DFT results

Q: What does HSE06 give for the C_O–H_i complex in HfO2 (hafnium oxide) (No. 29) (charge 0, spin 1/2, on the O site with 3 Hf at a mean 2.10 Å, about C1 symmetry, nucleus: Hf with 6 O at 2.05 to 2.27 Å and 1 C at 2.27 Å, 2.27 Å from the atom with the most spin) (remark: this charge is never the stable one; the electron may be partly the host's own)?
A: The spin density integrated over the atom's Voronoi cell is 0.037 electrons, the s-orbital spin population in the atom's PAW sphere is 0.002 electrons, the Np↑ − Np↓ in the atom's PAW sphere is 0.004 electrons and the atomic d spin population ρd (PAW sphere) is 0.026 electrons.

Task: estimate the r²SCAN on HSE06 geometries result for the Ga_Si–Ti_Si complex in 4H-silicon carbide (4H polytype, charge 0, spin 1/2, on the hexagonal site of Si and the quasi-cubic site of Si, about Cs symmetry, nucleus: C with 3 Si at 1.85 to 1.88 Å and 1 Ga at 2.02 Å, with the most spin, mean of 2 alike) (remark: probably depends on the cell's size).
Answer: spin density integrated over the atom's Voronoi cell 0.131 electrons